| formula | space group | case | theory | ionization energy [eV] |
|---|---|---|---|---|
| PtS2 | P-3m1 | sheet, 3 layers | HSEsol | 5.88 |
| rhombohedral InBP2(11-20) | R3m | 7.4-Å-thick slab | GGA-PBE | 4.99 |
| trigonal Cd3SeTe2(11-20) | P3m1 | 6.9-Å-thick slab | GGA-PBE | 5.40 |
| cubic KCsS(110) | F-43m | 5.5-Å-thick slab | GGA-PBEsol | 3.08 |